Computed values

1. amorphous silicon-nitrogen-oxygen-hydrogen (30 at.% Si, 17 at.% N, 10 at.% O and 43 at.% H, ρ = 2.040 g/cm³): r2SCAN+rVV10 (remark: a learned potential made the glass; this method failed its lab check; its conductivities tend to be low) Allen-Feldman thermal conductivity (600 K) 0.720 W/(m K)
2. an amorphous solid of 50.0% As, 50.0% Se by atoms: r2SCAN+rVV10 (remark: a learned potential made the glass; this method failed its lab check; its conductivities tend to be low) Allen-Feldman thermal conductivity (100 K) 0.133 W/(m K), Allen-Feldman thermal conductivity (150 K) 0.142 W/(m K), Allen-Feldman thermal conductivity (200 K) 0.146 W/(m K), Allen-Feldman thermal conductivity (250 K) 0.148 W/(m K), Allen-Feldman thermal conductivity (400 K) 0.150 W/(m K), Allen-Feldman thermal conductivity (500 K) 0.151 W/(m K)
3. amorphous Pb-W-Te-O (cation ratio Pb:W:Te = 46:40:14): r2SCAN+rVV10 (remark: a learned potential made the glass; the cells have voids; this method failed its lab check; its conductivities tend to be low) Allen-Feldman thermal conductivity (100 K) 0.239 W/(m K), Allen-Feldman thermal conductivity (150 K) 0.291 W/(m K), Allen-Feldman thermal conductivity (200 K) 0.326 W/(m K), Allen-Feldman thermal conductivity (250 K) 0.353 W/(m K), Allen-Feldman thermal conductivity (400 K) 0.401 W/(m K), Allen-Feldman thermal conductivity (500 K) 0.417 W/(m K)
4. amorphous Si-La-Al-O (cation ratio Si:La:Al = 60:26:14): r2SCAN+rVV10 (remark: a learned potential made the glass; this method failed its lab check; its conductivities tend to be low) Allen-Feldman thermal conductivity (100 K) 0.374 W/(m K), Allen-Feldman thermal conductivity (150 K) 0.505 W/(m K), Allen-Feldman thermal conductivity (200 K) 0.597 W/(m K), Allen-Feldman thermal conductivity (250 K) 0.664 W/(m K), Allen-Feldman thermal conductivity (400 K) 0.783 W/(m K), Allen-Feldman thermal conductivity (500 K) 0.825 W/(m K)
5. amorphous Ge36S50Te14: r2SCAN+rVV10 (remark: a learned potential made the glass; this method failed its lab check; its conductivities tend to be low) Allen-Feldman thermal conductivity (100 K) 0.148 W/(m K), Allen-Feldman thermal conductivity (150 K) 0.164 W/(m K), Allen-Feldman thermal conductivity (200 K) 0.172 W/(m K), Allen-Feldman thermal conductivity (250 K) 0.177 W/(m K), Allen-Feldman thermal conductivity (400 K) 0.183 W/(m K), Allen-Feldman thermal conductivity (500 K) 0.184 W/(m K)
6. amorphous Hf84Mg16 oxide: r2SCAN+rVV10 (remark: a learned potential made the glass; this method failed its lab check; its conductivities tend to be low) Allen-Feldman thermal conductivity (100 K) 0.407 W/(m K), Allen-Feldman thermal conductivity (150 K) 0.567 W/(m K), Allen-Feldman thermal conductivity (200 K) 0.691 W/(m K), Allen-Feldman thermal conductivity (250 K) 0.781 W/(m K), Allen-Feldman thermal conductivity (400 K) 0.928 W/(m K), Allen-Feldman thermal conductivity (500 K) 0.973 W/(m K)
7. amorphous (La0.89Al0.11)2O3: r2SCAN+rVV10 (remark: a learned potential made the glass; this method failed its lab check; its conductivities tend to be low) Allen-Feldman thermal conductivity (600 K) 0.783 W/(m K)
8. amorphous Si55Al45 oxynitride with 31% N: r2SCAN+rVV10 (remark: a learned potential made the glass; this method failed its lab check; its conductivities tend to be low) Allen-Feldman thermal conductivity (600 K) 1.53 W/(m K)